elementary step cyclo[C(CC)CHCHCHCHCH]* + O* -> cyclo[C(CC)CCHCHCHCH]* + OH* on the Ru(10-15) surface / RPBE//rev-vdW-DF2 (remark: not checked against measurements) / reaction energy (each species adsorbed separately): 0.46 eV